- YIr contact on Ga2AsSb(110): r2SCAN with HSE06 band edges (remark: this method failed its lab check) electron barrier 0.14 eV, hole barrier 0.27 eV
- IrRu deposited on a-Al2O3: r2SCAN with HSE06 band edges (remark: a learned potential made the glass; doubtful) hole barrier 3.832 eV